r2SCAN run on α-Al2O3, Au(Al) defect, in the q = -2 charge state (remark: such values missed their lab check, which had only other elements) finished: initial-state contribution to the Al 2p XPS binding-energy shift from the pristine crystal, averaged over 3 atoms 2.9 Å from the defect centre = -0.89 eV, initial-state contribution to the Al 2p XPS binding-energy shift from the pristine crystal, averaged over 3 atoms 3.0 Å from the defect centre = -0.73 eV, Al 2p EB(defective) − EB(pristine) in the initial-state picture for an atom 3.2 Å from the defect centre = -1.24 eV